Computed values

Q: What does optB86b-vdW+SOC give for C15 PuPt<sub>2</sub>?
A: The net magnetic moment μ is 1.57 μ_B/atom.

Q: What does PBEsol give for Ge<sub>3</sub>Si<sub>2</sub>C (P3m1, #156) (under 6 GPa pressure)?
A: The average volume per atom is 17.1 Å^3/atom.

Q: What does vdW-DF3-opt1 give for intermetallic RhCoZnAl (F-43m, #216)?
A: The elastic constant C<sub>44</sub> is 115.9 GPa, the Voigt-Reuss-Hill Poisson ratio ν<sub>VRH</sub> is 0.296, the longitudinal wave velocity of the polycrystalline aggregate is 6.097 km s⁻¹, the speed of sound (shear waves, polycrystal) is 3.284 km s⁻¹ and the Debye temperature Θ<sub>D</sub> from the average sound velocity is 472.7 K.

Q: What does PBEsol give for Ag<sub>2</sub>PbSiSe<sub>2</sub>Te<sub>2</sub> (C2, #5)?
A: The ΔE<sub>f</sub> is -0.19 eV atom⁻¹.